Calculated properties

| Compound | Symmetry | Case | Theory | Remark | Result |
|---|---|---|---|---|---|
| AlN | P6_3mc | ordered alloy formed by replacing 1 out of every 8 Al atoms with C, wurtzite, charge-neutral Al7CN8 supercell, space group P3m1, (10-10)[-12-10] shear, other stress components relaxed | DFT-r2SCAN | run without spin, though a magnetic state lies lower at the highest stress | stored elastic energy under 1.4% shear deformation 0.7 meV/atom; stored elastic energy under 3.5% shear deformation 4.5 meV/atom; stored elastic energy under 7% shear deformation 17.8 meV/atom; stored elastic energy under 10.5% shear deformation 39.4 meV/atom; stored elastic energy under 14% shear deformation 68.6 meV/atom; stored elastic energy under 17.5% shear deformation 104.1 meV/atom |
| GaN | P6_3mc | ordered alloy formed by replacing 1 out of every 6 Ga atoms with Al, B4 parent lattice, cell formula Ga5AlN6, cell symmetry P31m, total charge 0, tensile axis [0001], uniaxial stress conditions | DFT-r2SCAN | - | strain energy at 1% tensile strain 1.3 meV/atom; strain energy at 2.5% tensile strain 7.9 meV/atom; strain energy at 5% tensile strain 31.1 meV/atom; strain energy at 7.5% tensile strain 68.3 meV/atom; strain energy at 10% tensile strain 117.4 meV/atom; strain energy at 12.5% tensile strain 174.8 meV/atom |
| GaAs | F-43m | ordered alloy formed by replacing 1 out of every 8 Ga atoms with Be, F-43m Ga7BeAs8 cell, zero net charge, (111)[11-2] shear deformation with all other strains free to relax | DFT-r2SCAN | - | stored elastic energy under 21% shear deformation 85.7 meV/atom; stored elastic energy under 24.5% shear deformation 112.9 meV/atom; stored elastic energy under 28% shear deformation 142.3 meV/atom; stored elastic energy under 31.5% shear deformation 173.5 meV/atom; stored elastic energy under 35% shear deformation 206.0 meV/atom; stored elastic energy under 38.5% shear deformation 239.2 meV/atom |
| SiC | P6_3mc | 4H, uniaxial tensile stress along [2-1-10] | DFT-r2SCAN | - | strain energy at 1% tensile strain 1.6 meV/atom; strain energy at 2.5% tensile strain 9.6 meV/atom; strain energy at 5% tensile strain 36.6 meV/atom; strain energy at 7.5% tensile strain 78.5 meV/atom; strain energy at 10% tensile strain 132.7 meV/atom; strain energy at 12.5% tensile strain 197.2 meV/atom |
| Si | Fd-3m | ordered alloy formed by replacing 1 out of every 16 Si atoms with Be, cell formula Si15Be, SG F-43m, charge 0, tensile axis [111], other σij = 0 | DFT-r2SCAN | - | strain energy at 1% tensile strain 0.9 meV/atom; strain energy at 2.5% tensile strain 5.1 meV/atom; strain energy at 5% tensile strain 19.2 meV/atom; strain energy at 7.5% tensile strain 43.1 meV/atom; strain energy at 10% tensile strain 77.7 meV/atom; strain energy at 12.5% tensile strain 122.0 meV/atom |